We ran rev-vdW-DF2//r2SCAN+rVV10 on the reaction O-H* + Ru(PhEt)(Et-chd) → O-Ru(PhEt)(Et-chd·H)* (Ru(PhEt)(Et-chd) = (1-ethyl-1,4-cyclohexadiene)(ethylbenzene)ruthenium) at a full inhibitor layer of (dimethylamino)trimethylsilane (bound by SiMe3(NMe2) + H* → SiC3H9* + C2H7N; 2.8 per nm²) on amorphous SiO2 with 4.1 OH per 100 Å² of surface (1.45 nm² supercell) (remark: not checked against measurements; a higher saddle may lie on the way; a spectator ligand has slipped on or left its metal; an unconfirmed saddle; one patch of a glass that a learned potential made; the slab has a lower form) and found that its transition-state energy relative to the separated reactants is 3.26 eV and its shift of the transition-state energy by the inhibitor, inhibited less uninhibited surface, each at its best site is 3.90 eV. When the dissociation of adsorbed Ni(CH3NC(CH3)NCH2) into adsorbed Ni and adsorbed CH3NC(CH3)NCH2 on Al/Ni-terminated NiAl(110) is calculated with harmonic transition-state theory on optB88-vdW//rev-vdW-DF2 (remark: the same calculation in rev-vdW-DF2 missed its lab check on barriers), the base-10 logarithm of the forward reaction rate constant in s⁻¹ at 200 °C is 7.2, the base-10 logarithm of the forward reaction rate constant in s⁻¹ at 300 °C is 8.2, the base-10 logarithm of the forward reaction rate constant in s⁻¹ at 400 °C is 8.9 and the base-10 logarithm of the per-site reverse rate constant in s⁻¹ at 300 °C and unit coverages is 9.0. We ran PBE0-D3(BJ)/SMD//B3LYP-D4 on the aqueous cleavage of the Si-H bond of Si(OSiH3)(SiH3)(OH)-H (a cluster model of silicon with oxygen) by OH⁻ (3 further explicit waters, etchant at 1 mol/L, associative path) (remark: this method missed its lab check; the change with temperature is unreliable) and found that its log10 of the reaction rate per bond in 1/s from the Eyring equation at 80 °C with 1 M etchant is 6.2. We ran HSE06 hybrid DFT on Ag on Pb's site in PbZrO3 (Pbam) (on the 4h site with 8 O neighbours at a mean 2.73 Å, with the pure elements as reservoirs) (remark: not checked against measurements) and found that its ΔHf (EF = E_VBM + Eg/2) is 1.61 eV, its defect charge state q (EF at midgap) is -1 e, its E_form at the VBM (q = +1) is 2.45 eV, its E_form at the VBM (q = -1) is 3.55 eV and its E_form at the VBM (q = -3) is 10.95 eV. We ran RPBE//rev-vdW-DF2 on the reaction Ir(Me-amd)(CO)2* + O* → Ir(CO)2* + CH3NC(CH3)(O)NCH3* on Ir(111) (Me-amd: N,N'-dimethylacetamidinate) (remark: this method puts whole depositions too far uphill) and found that its reaction energy with each species adsorbed separately is 0.93 eV. We ran DD-r2SCAN on F on O's site next to interstitial H in theta-Al2O3 (C2/m) (in its lowest form at each charge) (remark: not checked against measurements) and found that its lowest eigenvalue of the elastic dipole tensor in charge state 0 (positive for lattice expansion) is 2.9 eV, its P2 (q = 0), elastic dipole tensor eigenvalue with P1 ≤ P2 ≤ P3 (positive for expansion) is 8.2 eV and its largest principal value of the elastic dipole tensor in charge state 0 (positive for lattice expansion) is 12.3 eV. We ran RPBE//rev-vdW-DF2 on the reaction dmbd* + O* → CH3C(CH2)C(CH2)CH2* + OH* on Ru(10-15) (dmbd: 2,3-dimethylbutadiene) and found that its ETS − EIS, with the reactants adsorbed separately as the initial state is 2.16 eV. We ran HSE06 on r2SCAN geometries on an O atom (bonded to 2 In and 2 Zn; 3.85 Å from the defect) at interstitial H (charge +1; as a hydroxyl; nearest metals Ga at 2.4 Å, In at 2.7 Å, Ga at 3.3 Å, Zn at 3.5 Å and Ga at 3.7 Å) in low-density amorphous InGaZnO4 (4.75 g/cm³) (remark: such values missed their lab check; a learned potential made the glass) and found that its C_Q (e²qQ/h) of ¹⁷O is -3.79 MHz. We ran RPBE on C in fcc Rh (at the Σ5 (001) twist GB) (solute coverage of 1.38 nm⁻²) (remark: the same calculation in r2SCAN missed its lab check) and found that its solute segregation energy from its most stable site in bulk Rh to the most favourable segregation site (negative for exothermic segregation) is -0.46 eV. We ran DFT-LDA on Pca2₁ HfO2 with 6.25% Mg on cation sites, compensated by vacancies on 3.12% of O sites (fully relaxed, one Hf30Mg2O62 special quasirandom structure (SQS), single-domain, x_1 along the long axis and x_3 along P, with P referenced to fluorite) (remark: not checked against measurements) and found that its d33 is -1.6 pm/V, its d31 is -0.1 pm/V, its d32 is -2.0 pm/V, its d15 is 0.6 pm/V, its d24 is 9.1 pm/V and its piezoelectric strain coefficient d33,f of a laterally clamped film, along c is -2.29 pm/V. When Mo/N-terminated β-Mo2N(001) covered with atomic hydrogen (surface cell area 1.08 nm²) is calculated with r2SCAN+rVV10//rev-vdW-DF2 (remark: not checked against measurements), the adlayer formation energy per adsorbate at 0.9/nm², with gas-phase H2 as the reference state is -0.49 eV, the adlayer formation energy per adsorbate at 3.7/nm², with gas-phase H2 as the reference state is -0.47 eV, the adlayer formation energy per adsorbate at 5.6/nm², with gas-phase H2 as the reference state is -0.43 eV, the adlayer formation energy per adsorbate at 7.4/nm², with gas-phase H2 as the reference state is -0.44 eV, the adlayer formation energy per adsorbate at 11.1/nm², with gas-phase H2 as the reference state is -0.42 eV and the adlayer formation energy per adsorbate at 13.0/nm², with gas-phase H2 as the reference state is -0.36 eV. When AlN (P63mc) (wurtzite structure, in tension along [2-1-13], other stresses relaxed) is calculated with HSE06 on r2SCAN geometries (remark: on a coarse k-mesh that may miss the band edges), the Eg at σ_max(r2SCAN) is 3.44 eV. When gold in an interstitial position (Au_i) in β-N4Si3 (P63/m) (charge 0, spin 1/2, about C3h symmetry, nucleus: Si with 4 N at 1.73 to 1.77 Å, 2.7 Å from the atom with the most spin, mean of 3 alike) is calculated with DD-PBE0 on HSE06 geometries (remark: the isotropic part lacks core polarization), the isotropic hyperfine interaction with the ²⁹Si nucleus is 3.34 MHz and the anisotropic ²⁹Si hyperfine constant b (A∥ = a + 2b) is -0.64 MHz. When polar orthorhombic (Pca21) Hf0.5Zr0.5O2 with La on 12.5% of the cation sites, Ti on 6.25% of the cation sites and compensating vacancies on 3.12% of the O sites (stress-free, one quasi-random Hf13Zr13La4Ti2O62 cell) is calculated with r2SCAN+rVV10, the effective CN of Ti is 4.9, the average bond distance of Ti to its bonded neighbors is 1.930 Å, the effective CN of O is 3.1 and the average bond distance of O to its bonded neighbors is 2.125 Å. When the reaction of Rh(CH2CHCH2)3 with N2H4 to form Rh(CH2CHCH2)2(NH2NH) and CH3CHCH2 in the gas phase is calculated with PW6B95-D3(BJ)//ωB97X-D3(BJ) (remark: the same calculation in ωB97M-V missed its lab check on activation energies), the enthalpic barrier at 298 K from infinitely separated reactants along the singlet reaction path is 66.2 kJ mol⁻¹. When gaseous Pd(allyl)F (name: (allyl)fluoropalladium) is calculated with ωB97X-D3(BJ), the length of the shortest bond between central Pd and ligand C is 2.048 Å, the max. central atom-ligand distance d(Pd-C) is 2.114 Å, the R_Pd–F is 1.942 Å and the F-Pd-allyl angle is 155 degrees. We ran r2SCAN-D4//ωB97X-D3(BJ) on the gas-phase ion-pair formation e⁻ + Ru(EtCp)Et(CO)2 → Ru(EtCp)Et(CO)⁻ (rearranged) + CO⁺ + e⁻ (remark: not checked against measurements) and found that its thermochemical reaction threshold ΔE(0 K) is 14.84 eV. When the gas-phase dissociative ionization e⁻ + Si(SiH3)Cl → Si(SiH3)⁺ + Cl + 2 e⁻ is calculated with PBE0-D3(BJ)//ωB97X-D3(BJ) (remark: not checked against measurements), the thermochemical reaction threshold ΔE(0 K) is 12.04 eV. We ran r2SCAN meta-GGA on interfacial Al in the Ru(0001)/Ti-TiN(111) coincidence interface (Ti-terminated TiN) (substitutional at the most loosely packed Ru site, 1.01 nm² per solute, 16:13 supercell matching, rotation 13.9°, in-plane strain in TiN of 0.3% and 0.3%) (remark: not checked against measurements; an idealized interface, with no sites tried inside the TiN) and found that its solute segregation energy, referenced to a substitutional site in bulk Ru (negative values favour segregation) is -0.20 eV. We ran binary-encounter-Bethe (BEB) theory on Hartree-Fock orbitals with an ωB97M-V threshold on gaseous SiCl3(OMe) (name: trichloro(methoxy)silane) (remark: not checked against measurements) and found that its σ_ion (total, electron impact, 12 eV) is 0.0672 Å², its σ_ion (total, electron impact, 15 eV) is 1.13 Å², its σ_ion (total, electron impact, 20 eV) is 4.43 Å², its σ_ion (total, electron impact, 30 eV) is 9.50 Å², its σ_ion (total, electron impact, 50 eV) is 13.9 Å² and its σ_ion (total, electron impact, 70 eV) is 15.0 Å². We ran r2SCAN+rVV10 on the etch step (*Ge)2GeCl2 + HCl(g) → (*Ge)GeCl3 + *GeH (HCl breaking the Ge-Ge back bond; once the site has reacted with 1 Cl2) on mono-Cl-terminated Ge(100)-(2×1) (one Cl bonded to each dimer atom) (1.28 nm² surface cell) (remark: this method missed its lab check on barriers; a lower path may exist; includes the strain of a crowded layer) and found that its barrier height measured from the adsorbed state is 1.05 eV, its transition-state energy relative to the separated reactants is 0.90 eV, its transition-state energy relative to the final state, ETS − EFS is 1.48 eV and its Ea,overall (largest rise from any state to a later one) is 1.05 eV. When hexagonal P7Ru12Sc2 (P-6) (r2SCAN lattice parameters and atomic positions) is calculated with r2SCAN + Boltzmann transport with a constant relaxation time (remark: this method missed its lab check on Hall coefficients for a constant mean free path; so anisotropic that a polycrystal's value can lie far from the mean), the low-field ordinary Hall constant at 295 K for a field applied along the a direction (positive if hole-like) is 0.010 ×10⁻¹⁰ m³/C, the low-field ordinary Hall coefficient RH at 295 K for B ∥ c is 4.29 ×10⁻¹⁰ m³/C and the ordinary ⟨RH⟩ (295 K, B → 0, orientation average) is 1.44 ×10⁻¹⁰ m³/C. We ran LAK on r2SCAN geometries on an O atom (bonded to 3 Ga; 3.68 Å from the defect) at an O vacancy holding one H (charge -1; as H on metal; the missing O was bonded to 1 In, 2 Ga and 1 Zn; nearest metals Ga at 1.8 Å, In at 2.0 Å, In at 2.2 Å, Zn at 2.5 Å and In at 3.2 Å) in amorphous In-Ga-Zn-O (In:Ga:Zn = 1:2:1) (remark: such values missed their lab check; a learned potential made the glass; the structure isn't a minimum in HSE06; metals trap two of the electrons, and in HSE06 such forms are almost never as stable as charge +1) and found that its C_Q (e²qQ/h) of ¹⁷O is 4.96 MHz. When an In atom (bonded to 6 O at 2.17 to 2.28 Å) in amorphous In-Ga-Zn-O (In:Ga:Zn = 3:1:2) (pristine, quenched model 7) is calculated with HSE06 on r2SCAN geometries (remark: such values missed their lab check, which had only other elements; a learned potential made the glass), the C_Q(¹¹⁵In) is -72 MHz. We ran transition-state theory on HSE06-D3(BJ)//r2SCAN+rVV10 on tetrakis(ethylmethylamido)hafnium adsorbed on a full inhibitor layer of butanethiol (bound by BuSH + OH* → C4H9S* + H2O; 3.3 per nm²), less one molecule per cell, on amorphous HfO2 with 6.7 OH per 100 Å² of surface (1.19 nm² supercell) (remark: not checked against measurements; one patch of a glass that a learned potential made; with estimated vibrations) and found that its Arrhenius activation energy for molecular desorption (250 °C) is 1.13 eV, its log10 of the molecular desorption rate constant in s⁻¹ at 150 °C is 6.9, its log10 of the molecular desorption rate constant in s⁻¹ at 250 °C is 9.5 and its log10 of the molecular desorption rate constant in s⁻¹ at 350 °C is 11.3. We ran r2SCAN with HSE06 band edges on lithium in an interstitial position (Li_i) in triclinic HfO4Zr (P-1) (ordered alloy, at the chemical-potential limit that minimizes the defect formation energy, μ_Li = -0.61 eV referenced to the element) (remark: a lower state may be missing; not checked against measurements) and found that its E_form at the VBM (q = +1) is -3.25 eV and its ΔHf (EF = E_VBM + Eg/2) is -0.56 eV. When a Zn atom (bonded to 3 O; 3.78 Å from the defect) at interstitial H (charge +1; as a hydroxyl; nearest metals Zn at 2.4 Å, Zn at 2.6 Å, Zn at 2.6 Å, Zn at 3.0 Å and Ga at 3.0 Å) in a-GaZnO (Ga:Zn = 1:5) is calculated with r2SCAN meta-GGA (remark: such values missed their lab check; a learned potential made the glass), the ⁶⁷Zn quadrupolar coupling constant C_Q is 46.7 MHz and the quadrupolar asymmetry is 0.65. We ran r2SCAN+SOC + Boltzmann transport with a constant mean free path on hexagonal GeSb3Zr5 (P63/mcm) (r2SCAN lattice parameters and atomic positions) (remark: not checked against measurements) and found that its three-axis-averaged transverse orbital Δρ/ρ(0) at Bℓ = 100 T nm (ℓ the mean free path) is 4.1 %, its three-axis-averaged transverse orbital Δρ/ρ(0) at Bℓ = 1000 T nm (ℓ the mean free path) is 92 %, its orbital Δρ/ρ (B ∥ I, three-axis average, Bℓ = 100 T nm) is 2.2 % and its orbital Δρ/ρ (B ∥ I, three-axis average, Bℓ = 1000 T nm) is 35 %. We ran r2SCAN meta-GGA on a Zn atom (bonded to 3 O and 1 H; to 4 O without the defect; 1.87 Å from the defect) at an O vacancy holding one H (charge -1; as H on metal; the missing O was bonded to 1 In, 1 Ga and 1 Zn; nearest metals Ga at 1.9 Å, Zn at 1.9 Å, In at 2.2 Å, In at 3.5 Å and Ga at 3.5 Å) in amorphous In-Ga-Zn-O (In:Ga:Zn = 2:1:2) (remark: such values missed their lab check; a learned potential made the glass; it may ionize in a larger cell; metals trap two of the electrons, and in HSE06 such forms are almost never as stable as charge +1; the sign means little, as η is near 1) and found that its ⁶⁷Zn quadrupolar coupling constant C_Q is 29.0 MHz and its quadrupolar asymmetry is 0.91. We ran r2SCAN meta-GGA on O-vacancy defect in a-In-Ga-Zn-O of metal composition In:Ga:Zn = 1:3:2 (atomic) (site average, O bonded to 2×In + 1×Zn) (remark: a learned potential made the glass; not checked against measurements) and found that its energy relative to the average O site, charge +2 is -0.22 eV. We ran PBE0-D3(BJ) on r2SCAN+rVV10 geometries on the reaction Si-O + H2O → Si-OH + H-O of one molecule with one Si-O bond in SiOCN glass (H atomic fraction 11%, model stoichiometry Si40O40N18C10H14) (one typical scissile bond of 1.63 Å, first coordination shell of the attacked Si: 2 O, 1 N, 1 C, of the leaving O: 2 Si subtending 126°) (remark: the glass is a bond-switching model) and found that its computed E_LUMO − E_HOMO at Γ for the starting cell without the molecule is 6.46 eV and its computed Γ–Γ gap of the periodic cell at the reactant-complex geometry is 6.50 eV. We ran harmonic transition-state theory on RPBE//rev-vdW-DF2 on the reaction Ir(acac)(CO)2* → Ir(acac)(CO)* + CO* on Si-terminated IrSi(011) (axes b < a < c) precovered with 6.4 Cl per nm² (1.57 nm² cell, acac: acetylacetonate) (remark: the surface itself rearranges; the layer rearranges into a higher form than its reference, and a lower one may exist; may be too fast, as any rise to the separated fragments isn't counted) and found that its log10 of the reactive sticking coefficient at 300 °C, neglecting site blocking by the layer is -25.4.